Simulation summary

[RPBE on rescaled r2SCAN geometries] Ru (P6₃/mmc), cleavage fracture on a (0001) plane decorated with Ta_Ru substitutional defects, tantalum sheet concentration 5.26/nm², equivalent to 1 in every 3 primitive planar cells, neutral supercell, split at an interlayer distance of 2.13 Å (remark: not checked against measurements): change in the rigid work of separation per Ta atom (from the pure crystal's) = -0.14 eV, peak traction (in rigid separation, estimated at r2SCAN's peak opening) = 33.6 GPa, relative change in the peak traction (from the pure crystal's, estimated at r2SCAN's peak opening) = -3.7 %
[HSE06-D3(BJ)//r2SCAN+rVV10 with a ωB97M-V cluster correction] β-Si₃N₄(0001) terminated with 6.0 NH₂ and 6.0 NH groups per nm², reaction N-Zr(NH2)2(NMe2)* + NH3 → N-Zr(NH2)3* + HNMe2 (co-reactant's ligand exchange; following N-H* + Zr(NMe2)4 → N-Zr(NMe2)3* + HNMe2 and then N-Zr(NMe2)3* + NH3 → N-Zr(NH2)(NMe2)2* + HNMe2 and then N-Zr(NH2)(NMe2)2* + NH3 → N-Zr(NH2)2(NMe2)* + HNMe2; the grafted Zr is bonded to one N, one NH and one NH2 of the surface), lateral cell size 1.50 nm² (remark: not checked against measurements; includes a rearrangement of the surface): adsorption energy before reaction (negative if bound) = -0.68 eV